DFT results

According to PW91, CdTe ((001) plane strained biaxially by +1.5%, remaining dimensions unchanged) has a reciprocal of the direction-averaged inverse hole effective mass of 0.134 m_0. Experimentally, unstrained CdTe (F-43m) has a hole mass of 0.72 m_e. According to PBEsol, GaP (ε_biax = -1.5% in the (001) plane) has a reciprocal of the direction-averaged inverse hole effective mass of 0.211 m_0, an E_strain of 4.350 meV per atom and a half-trace of the in-plane stress tensor (compression negative) of -2.244 GPa. Experiment gives unstrained GaP (F-43m) a hole mass of 0.6 m_e (weighted average). At the PBE+rVV10L level, 2H-SnS₂ (ε_biax = -1% in the (0001) plane) shows a reciprocal of the direction-averaged inverse hole effective mass of 0.591 m_0, an E_strain of 2.195 meV per atom and a half-trace of the in-plane stress tensor (compression negative) of -1.474 GPa. At the PBEsol level, YGaN2 in P-4m2 shows a reciprocal of the direction-averaged inverse hole effective mass of 1.371 m_0, an arithmetic mean of the Voigt and Reuss shear moduli of 32.54 GPa, an isotropic Young's modulus in the Voigt–Reuss–Hill (VRH) scheme of 90.52 GPa, a c11 of 226.4 GPa and a c12 of 68.67 GPa.